First-principles data

With LAK on r2SCAN geometries, we obtain for a Zn atom (bonded to 5 O; 3.75 Å from the defect) at an O vacancy (charge +2; the missing O was bonded to 2 In, 1 Ga and 1 Zn; nearest metals Ga at 2.2 Å, In at 2.3 Å, In at 2.6 Å, Zn at 3.7 Å and Zn at 3.7 Å) in amorphous InGaZnO4 of low density (5.53 g/cm³) (remark: such values missed their lab check; a learned potential made the glass; includes a lasting rearrangement of the glass; the sign means little, as η is near 1) a C_Q (e²qQ/h) of ⁶⁷Zn of -18.7 MHz. Calculations on a Zn atom (bonded to 4 O; 1.80 Å from the defect) at an O vacancy (charge +2; the missing O was bonded to 2 In and 2 Zn; nearest metals Zn at 1.8 Å, Zn at 2.1 Å, In at 2.3 Å, In at 2.7 Å and Ga at 3.3 Å) in amorphous In-Ga-Zn-O (In:Ga:Zn = 2:1:1) with r2SCAN (remark: such values missed their lab check; a learned potential made the glass; includes a lasting rearrangement of the glass) yield a C_Q (e²qQ/h) of ⁶⁷Zn of -28.5 MHz and a η (EFG) of 0.54.